Simulation summary

Q: What does r²SCAN+rVV10 give for ordered ZrTa0.5Nb0.5N2 [Pmm2, no. 25]?
A: The mean atomic volume is 11 Å3/atom.

Q: What does DFT-PBE give for Si2CN4 [Aea2] (+1.2% biaxial strain in the (001) plane)?
A: The strain energy is 4.864 meV atom⁻¹ and the average in-plane stress (tensile positive) is 4.895 GPa.